Calculated properties

When hexagonal ordered Ba₀.₅Sr₀.₅Si₂ (P6/mmm, no. 191) is calculated with HSE06 (remark: doubtful: it includes the strain energy of another functional's geometry), the E_form is -0.31 eV/atom.
We ran PBEsol on monoclinic Al₂Si₂S₅O (Cm, no. 8) and found that its E_form is -1.08 eV/atom.
When orthorhombic K₂CoTe₂ (Ibam, no. 72) (FM) is calculated with optB88-vdW (remark: doubtful: it includes the strain energy of another functional's geometry), the E_form is -0.60 eV/atom.
We ran PET-OMat-S (machine-learned potential) on CaOs₄Sb₁₂ skutterudite and found that its E_form is -0.11 eV/atom.